- bare GaN(10-10) surface, ordered monolayer of the phosphonic acid C4H11O3P (R-PO(OH)2 → RPO3H* + H*, R = butyl, H* on a surface anion), coverage 4.06 molecules nm⁻², 2 per surface cell: r²SCAN+rVV10 on rev-vdW-DF2 geometries (remark: this kind of calculation missed its lab check; such changes were mostly too negative; protons moved, so the layer isn't quite the equation's product) change in work function on coating (the step in the vacuum level, with no band bending) 0.53 eV
- bare m-ZrO2(001) surface, ordered monolayer of the phosphonic acid C12H27O3P (R-PO(OH)2 → RPO3H* + H*, R = dodecyl, H* on a surface anion), coverage 2.48 molecules nm⁻², 2 per surface cell: r²SCAN+rVV10 on rev-vdW-DF2 geometries (remark: this kind of calculation missed its lab check; such changes were mostly too negative; the surface may rebuild to a lower form; protons moved, so the layer isn't quite the equation's product; includes a rearrangement of the surface) change in work function on coating (the step in the vacuum level, with no band bending) -1.73 eV